Computed values

near-interface oxygen vacancy in a-SiO2/a-InGaZnO4, structural model 2, 0.5 Å into the amorphous InGaZnO4 from interface 2, total charge 0, reaction: among the atoms of the O vacancy + H2, a step that breaks In-Si, Zn-O and H-H and forms In-O, In-O, In-O, In-H, Zn-O, Zn-O and Si-H; r²SCAN (remark: one path at one site in one model; a more direct path may be much lower; only H's modes are counted; not checked against measurements); zero-point correction to the forward barrier (with hydrogen): -0.045 eV; zero-point correction to the forward barrier (with deuterium): -0.032 eV; zero-point correction to the reverse barrier (with hydrogen): -0.064 eV; zero-point correction to the reverse barrier (with deuterium): -0.045 eV; zero-point correction to the reaction energy (with hydrogen): 0.019 eV; zero-point correction to the reaction energy (with deuterium): 0.013 eV
oxygen vacancy (V_O) close to the interface between amorphous HfO2 and amorphous InGaZn4O7, 1.8 Å into the amorphous HfO2 from interface 1, total charge 0, reaction: the O vacancy + H2 → 2 H on its cations; r²SCAN (remark: one path at one site in one model; may include a change elsewhere in the stack; the reactants have a lower arrangement; only H's modes are counted, with one too many at the saddle; not checked against measurements); zero-point correction to the forward barrier (with hydrogen): -0.135 eV; zero-point correction to the forward barrier (with deuterium): -0.096 eV; zero-point correction to the reverse barrier (with hydrogen): -0.096 eV; zero-point correction to the reverse barrier (with deuterium): -0.068 eV; zero-point correction to the reaction energy (with hydrogen): -0.039 eV; zero-point correction to the reaction energy (with deuterium): -0.028 eV
a Ge dangling bond (backed by two Ge and one Si) near the interface of SiO2 on relaxed Si0.25Ge0.75(001), 0.5 Å into the Si0.25Ge0.75 from interface 2, total charge +1, reaction: Ge-H + H on an anion → bare Ge + H2; r²SCAN (remark: one path at one site in one model; only H's modes are counted; the same calculation in HSE06 missed its lab check); zero-point correction to the forward barrier (with hydrogen): -0.115 eV; zero-point correction to the forward barrier (with deuterium): -0.081 eV; zero-point correction to the reverse barrier (with hydrogen): 0.049 eV; zero-point correction to the reverse barrier (with deuterium): 0.035 eV; zero-point correction to the reaction energy (with hydrogen): -0.164 eV; zero-point correction to the reaction energy (with deuterium): -0.116 eV
threefold-coordinated Si atom bonded to two Si and one O, close to the interface of HfO2/SiO2 on Si(001), 0.5 Å into the Si from interface 4, the lower (001) face of Si against SiO2, total charge +1, reaction: Si-H → bare Si + H on a nearby anion; r²SCAN (remark: one path at one site in one model; the products have a lower arrangement; only H's modes are counted, with one too many at the saddle; the same calculation in HSE06 missed its lab check); zero-point correction to the forward barrier (with hydrogen): -0.073 eV; zero-point correction to the forward barrier (with deuterium): -0.052 eV; zero-point correction to the reverse barrier (with hydrogen): -0.169 eV; zero-point correction to the reverse barrier (with deuterium): -0.119 eV; zero-point correction to the reaction energy (with hydrogen): 0.095 eV; zero-point correction to the reaction energy (with deuterium): 0.067 eV
threefold-coordinated Si with two C and one N neighbours and an unpaired dangling bond, near the nitrided SiO2/4H-SiC(11-20) interface, 0.6 Å into the 4H-SiC from interface 2, total charge 0, reaction: Si-H → bare Si + H in a nearby bond; r²SCAN (remark: one path at one site in one model; the bonds that change differ from those named; only H's modes are counted; the same calculation in HSE06 missed its lab check); zero-point correction to the forward barrier (with hydrogen): -0.061 eV; zero-point correction to the forward barrier (with deuterium): -0.043 eV; zero-point correction to the reverse barrier (with hydrogen): -0.083 eV; zero-point correction to the reverse barrier (with deuterium): -0.059 eV; zero-point correction to the reaction energy (with hydrogen): 0.022 eV; zero-point correction to the reaction energy (with deuterium): 0.016 eV
a Si dangling bond (backed by two Si and one O) near the interface of SiO2 on Si(001), 1.2 Å into the Si from interface 1, total charge 0, reaction: Si-H + HF → Si-F + H2; r²SCAN (remark: one path at one site in one model; the reactants have a lower arrangement; only H's modes are counted; not checked against measurements); zero-point correction to the forward barrier (with hydrogen): -0.126 eV; zero-point correction to the forward barrier (with deuterium): -0.089 eV; zero-point correction to the reverse barrier (with hydrogen): 0.078 eV; zero-point correction to the reverse barrier (with deuterium): 0.055 eV; zero-point correction to the reaction energy (with hydrogen): -0.204 eV; zero-point correction to the reaction energy (with deuterium): -0.145 eV
N vacancy in the near-interface region of Si3N4 on polar-face GaN, 0.8 Å into the GaN from interface 2, the N face, (000-1), of GaN against Si3N4, total charge +1, reaction: the N vacancy + H2 → 2 H on its cations; r²SCAN (remark: one path at one site in one model; the H2 is bound to the site; the start is hardly a minimum; only H's modes are counted, with one too many at the saddle; not checked against measurements); zero-point correction to the forward barrier (with hydrogen): -0.038 eV; zero-point correction to the forward barrier (with deuterium): -0.027 eV; zero-point correction to the reverse barrier (with hydrogen): -0.054 eV; zero-point correction to the reverse barrier (with deuterium): -0.038 eV; zero-point correction to the reaction energy (with hydrogen): 0.017 eV; zero-point correction to the reaction energy (with deuterium): 0.012 eV
oxygen vacancy (V_O) close to the interface between amorphous Al2O3 and amorphous InGaZnO4, 5.1 Å into the amorphous Al2O3 from interface 1, total charge 0, reaction: the O vacancy + H2 → 2 H on its cations; r²SCAN (remark: one path at one site in one model; only H's modes are counted, with one too many at the saddle; not checked against measurements); zero-point correction to the forward barrier (with hydrogen): -0.121 eV; zero-point correction to the forward barrier (with deuterium): -0.086 eV; zero-point correction to the reverse barrier (with hydrogen): -0.192 eV; zero-point correction to the reverse barrier (with deuterium): -0.136 eV; zero-point correction to the reaction energy (with hydrogen): 0.071 eV; zero-point correction to the reaction energy (with deuterium): 0.050 eV
silicon dangling bond with two N neighbors and one O neighbor, near the interface between Si(001) and Si4O5N2, 1.9 Å into the amorphous Si4O5N2 from interface 1, total charge 0, reaction: Si• + HCl → Si-Cl + H; r²SCAN (remark: one path at one site in one model; an end point may not be fully relaxed; only H's modes are counted, with one too many at the saddle; not checked against measurements); zero-point correction to the forward barrier (with hydrogen): -0.155 eV; zero-point correction to the forward barrier (with deuterium): -0.110 eV; zero-point correction to the reverse barrier (with hydrogen): 0.013 eV; zero-point correction to the reverse barrier (with deuterium): 0.009 eV; zero-point correction to the reaction energy (with hydrogen): -0.168 eV; zero-point correction to the reaction energy (with deuterium): -0.119 eV
N vacancy in the near-interface region of SiO2 on polar-face GaN, 5.9 Å into the GaN from interface 2, the N face, (000-1), of GaN against SiO2, total charge +2, reaction: H in the N vacancy → the vacancy + H on a nearby anion; r²SCAN (remark: one path at one site in one model; only H's modes are counted; not checked against measurements); zero-point correction to the forward barrier (with hydrogen): 0.009 eV; zero-point correction to the forward barrier (with deuterium): 0.006 eV; zero-point correction to the reverse barrier (with hydrogen): -0.152 eV; zero-point correction to the reverse barrier (with deuterium): -0.108 eV; zero-point correction to the reaction energy (with hydrogen): 0.161 eV; zero-point correction to the reaction energy (with deuterium): 0.114 eV
V_O defect in the vicinity of the interface between HfO2/SiO2 and Si0.75Ge0.25(001) coherently strained to Si, 1.2 Å into the amorphous SiO2 from interface 1, the upper (001) face of Si0.75Ge0.25 against SiO2, total charge +1, reaction: among the atoms of Si-H-Si, a step that breaks Si-H and forms O-H; r²SCAN (remark: one path at one site in one model; a more direct path may be much lower; the products have a lower arrangement; only H's modes are counted; not checked against measurements); zero-point correction to the forward barrier (with hydrogen): -0.097 eV; zero-point correction to the forward barrier (with deuterium): -0.069 eV; zero-point correction to the reverse barrier (with hydrogen): -0.174 eV; zero-point correction to the reverse barrier (with deuterium): -0.123 eV; zero-point correction to the reaction energy (with hydrogen): 0.078 eV; zero-point correction to the reaction energy (with deuterium): 0.055 eV
threefold-coordinated Si atom with one dangling bond and three O neighbours, near the interface between SiO2 and Si0.75Ge0.25(110) strained to the Si lattice, 4.3 Å into the amorphous SiO2 from interface 2, total charge 0, reaction: Si• + H2 → Si-H + H; r²SCAN (remark: one path at one site in one model; the reactants have a lower arrangement; the products have a lower arrangement; only H's modes are counted; the same calculation in HSE06 missed its lab check); zero-point correction to the forward barrier (with hydrogen): -0.134 eV; zero-point correction to the forward barrier (with deuterium): -0.095 eV; zero-point correction to the reverse barrier (with hydrogen): -0.065 eV; zero-point correction to the reverse barrier (with deuterium): -0.046 eV; zero-point correction to the reaction energy (with hydrogen): -0.069 eV; zero-point correction to the reaction energy (with deuterium): -0.049 eV
an O vacancy near the interface of amorphous Al2O3 on amorphous InGa3Zn2O8, 6.7 Å into the amorphous InGa3Zn2O8 from interface 2, total charge +1, reaction: H in the O vacancy → the vacancy + H on a nearby anion; r²SCAN (remark: one path at one site in one model; an end point may not be fully relaxed; more than one step, with one saddle converged; the path dips below its end; the products have a lower arrangement; only H's modes are counted; not checked against measurements); zero-point correction to the forward barrier (with hydrogen): -0.049 eV; zero-point correction to the forward barrier (with deuterium): -0.034 eV; zero-point correction to the reverse barrier (with hydrogen): -0.170 eV; zero-point correction to the reverse barrier (with deuterium): -0.120 eV; zero-point correction to the reaction energy (with hydrogen): 0.122 eV; zero-point correction to the reaction energy (with deuterium): 0.086 eV
near-interface O vacancy in a-Al2O3/β-Ga2O3(-201), 5.0 Å into the amorphous Al2O3 from interface 1, total charge +1, reaction: H in the O vacancy → the vacancy + H on a nearby anion; r²SCAN (remark: one path at one site in one model; the reactants have a lower arrangement; only H's modes are counted; not checked against measurements); zero-point correction to the forward barrier (with hydrogen): -0.063 eV; zero-point correction to the forward barrier (with deuterium): -0.045 eV; zero-point correction to the reverse barrier (with hydrogen): -0.151 eV; zero-point correction to the reverse barrier (with deuterium): -0.107 eV; zero-point correction to the reaction energy (with hydrogen): 0.088 eV; zero-point correction to the reaction energy (with deuterium): 0.062 eV
As dangling bond (backed by two Ga and one As) near the interface of Al2O3 on As-terminated GaAs(001), 1.2 Å into the GaAs from interface 1, the upper As-terminated (001) face of GaAs against Al2O3, total charge +1, reaction: As-H + H in a bond of the channel → bare As + H2; r²SCAN (remark: one path at one site in one model; a route with other bond changes is lower; the bonds that change differ from those named; only H's modes are counted; not checked against measurements); zero-point correction to the forward barrier (with hydrogen): -0.082 eV; zero-point correction to the forward barrier (with deuterium): -0.058 eV; zero-point correction to the reverse barrier (with hydrogen): -0.128 eV; zero-point correction to the reverse barrier (with deuterium): -0.090 eV; zero-point correction to the reaction energy (with hydrogen): 0.045 eV; zero-point correction to the reaction energy (with deuterium): 0.032 eV
an In dangling bond (backed by two P and one O) near the interface of Al2O3 on In-terminated InP(001), 0.5 Å into the InP from interface 1, the upper cation-terminated (001) face of InP against Al2O3, total charge +1, reaction: In-H + H on an anion → bare In + H2; r²SCAN (remark: one path at one site in one model; an end point may not be fully relaxed; only H's modes are counted; not checked against measurements); zero-point correction to the forward barrier (with hydrogen): -0.107 eV; zero-point correction to the forward barrier (with deuterium): -0.076 eV; zero-point correction to the reverse barrier (with hydrogen): 0.037 eV; zero-point correction to the reverse barrier (with deuterium): 0.026 eV; zero-point correction to the reaction energy (with hydrogen): -0.143 eV; zero-point correction to the reaction energy (with deuterium): -0.101 eV
a regular Si-Si bond near the interface of SiO2 on Si0.5Ge0.5(001) strained to Si, 1.6 Å into the Si0.5Ge0.5 from interface 1, total charge +1, reaction: Si-H-Si → Si-Si + H on a nearby anion; r²SCAN (remark: one path at one site in one model; the products have a lower arrangement; only H's modes are counted; not checked against measurements); zero-point correction to the forward barrier (with hydrogen): -0.084 eV; zero-point correction to the forward barrier (with deuterium): -0.059 eV; zero-point correction to the reverse barrier (with hydrogen): -0.176 eV; zero-point correction to the reverse barrier (with deuterium): -0.124 eV; zero-point correction to the reaction energy (with hydrogen): 0.091 eV; zero-point correction to the reaction energy (with deuterium): 0.065 eV
vacant O site near the amorphous Al2O3/monolayer MoS2 interface, 1.5 Å into the amorphous Al2O3 from interface 1, total charge +1, reaction: H in the O vacancy → the vacancy + H on a nearby anion; r²SCAN+rVV10 (remark: one path at one site in one model; only H's modes are counted; not checked against measurements); zero-point correction to the forward barrier (with hydrogen): -0.052 eV; zero-point correction to the forward barrier (with deuterium): -0.037 eV; zero-point correction to the reverse barrier (with hydrogen): -0.142 eV; zero-point correction to the reverse barrier (with deuterium): -0.101 eV; zero-point correction to the reaction energy (with hydrogen): 0.090 eV; zero-point correction to the reaction energy (with deuterium): 0.064 eV
O vacancy near the o-Hf0.5Zr0.5O2(100)/a-SiO2 interface, 5.9 Å into the orthorhombic Hf0.5Zr0.5O2 from interface 1, total charge +1, reaction: H in the O vacancy → the vacancy + H on a nearby anion; r²SCAN (remark: one path at one site in one model; only H's modes are counted, with one too many at the saddle; not checked against measurements); zero-point correction to the forward barrier (with hydrogen): 0.020 eV; zero-point correction to the forward barrier (with deuterium): 0.014 eV; zero-point correction to the reverse barrier (with hydrogen): -0.087 eV; zero-point correction to the reverse barrier (with deuterium): -0.061 eV; zero-point correction to the reaction energy (with hydrogen): 0.107 eV; zero-point correction to the reaction energy (with deuterium): 0.076 eV
ordinary Al–O bond in the vicinity of the interface of amorphous Al2O3 on amorphous InGaZn4O7, 2.9 Å into the amorphous Al2O3 from interface 1, total charge 0, reaction: Al-O + H2 → Al-H + H-O; r²SCAN (remark: one path at one site in one model; the reactants have a lower arrangement; only H's modes are counted, with one too many at the saddle; not checked against measurements); zero-point correction to the forward barrier (with hydrogen): -0.018 eV; zero-point correction to the forward barrier (with deuterium): -0.013 eV; zero-point correction to the reverse barrier (with hydrogen): -0.048 eV; zero-point correction to the reverse barrier (with deuterium): -0.034 eV; zero-point correction to the reaction energy (with hydrogen): 0.030 eV; zero-point correction to the reaction energy (with deuterium): 0.021 eV
oxygen vacancy (V_O) close to the interface between amorphous HfO2 and amorphous SiO2, 5.5 Å into the amorphous HfO2 from interface 1, total charge +1, reaction: H in the O vacancy → the vacancy + H on a nearby anion; r²SCAN (remark: one path at one site in one model; the products have a lower arrangement; only H's modes are counted; not checked against measurements); zero-point correction to the forward barrier (with hydrogen): -0.052 eV; zero-point correction to the forward barrier (with deuterium): -0.037 eV; zero-point correction to the reverse barrier (with hydrogen): -0.131 eV; zero-point correction to the reverse barrier (with deuterium): -0.093 eV; zero-point correction to the reaction energy (with hydrogen): 0.078 eV; zero-point correction to the reaction energy (with deuterium): 0.056 eV
oxygen vacancy (V_O) close to the interface between amorphous HfO2 and amorphous In3GaZn2O8, 6.0 Å into the amorphous HfO2 from interface 2, total charge +2, reaction: H in the O vacancy + H on a nearby anion → the vacancy + H2; r²SCAN (remark: one path at one site in one model; only H's modes are counted; not checked against measurements); zero-point correction to the forward barrier (with hydrogen): -0.154 eV; zero-point correction to the forward barrier (with deuterium): -0.109 eV; zero-point correction to the reverse barrier (with hydrogen): -0.044 eV; zero-point correction to the reverse barrier (with deuterium): -0.031 eV; zero-point correction to the reaction energy (with hydrogen): -0.110 eV; zero-point correction to the reaction energy (with deuterium): -0.078 eV
oxygen vacancy (V_O) close to the interface between amorphous Al2O3 and amorphous In3GaZn2O8, 2.4 Å into the amorphous In3GaZn2O8 from interface 2, total charge 0, reaction: the O vacancy + H2 → 2 H on its cations; r²SCAN (remark: one path at one site in one model; only H's modes are counted; not checked against measurements); zero-point correction to the forward barrier (with hydrogen): -0.140 eV; zero-point correction to the forward barrier (with deuterium): -0.099 eV; zero-point correction to the reverse barrier (with hydrogen): -0.108 eV; zero-point correction to the reverse barrier (with deuterium): -0.077 eV; zero-point correction to the reaction energy (with hydrogen): -0.031 eV; zero-point correction to the reaction energy (with deuterium): -0.022 eV
near-interface N-Si2 dangling bond in the Si3N4/Si(001) system, 0.5 Å into the amorphous Si3N4 from interface 2, total charge 0, reaction: N• + H2 → N-H + H; r²SCAN (remark: one path at one site in one model; the released atom ends up bonded, not free; a carrier stays in the bands, so the reacting atoms have another charge; only H's modes are counted; not checked against measurements); zero-point correction to the forward barrier (with hydrogen): -0.078 eV; zero-point correction to the forward barrier (with deuterium): -0.055 eV; zero-point correction to the reverse barrier (with hydrogen): -0.193 eV; zero-point correction to the reverse barrier (with deuterium): -0.137 eV; zero-point correction to the reaction energy (with hydrogen): 0.115 eV; zero-point correction to the reaction energy (with deuterium): 0.081 eV